Task: estimate the r²SCAN+rVV10 result for TlAsO3 [P-31c].
Answer: mh (∥ ab) 0.90 m0 and hole effective mass along [001] 0.28 m0